We ran ωB97M-V//ωB97X-D3(BJ) on the electron-induced heterolytic cleavage MoOF₂ → MoF₂⁺ + O⁻ in the gas phase (remark: not checked against measurements; unsure, as CCSD(T) disagrees) and found that its thermochemical threshold energy at 0 K is 13.84 eV.

We ran ωB97M-V//ωB97X-D3(BJ) on dissociative electron attachment to gas-phase InCl₂(OH₂) producing InCl₂⁻ and H₂O (remark: not checked against measurements) and found that its thermochemical threshold energy at 0 K is -2.67 eV.

When O⁻ formation from gaseous Ti(O)H₂ by electron-induced ion-pair dissociation, leaving a rearranged TiH₂⁺ fragment is calculated with ωB97M-V//ωB97X-D3(BJ) (remark: not checked against measurements; unsure, as CCSD(T) disagrees), the thermochemical threshold energy at 0 K is 12.15 eV.

When the gas-phase ion-pair formation e⁻ + TeH(CF3) → Te(CF3)⁺ + H⁻ + e⁻ is calculated with r2SCAN-D4//ωB97X-D3(BJ) (remark: not checked against measurements), the thermochemical threshold energy at 0 K is 11.18 eV.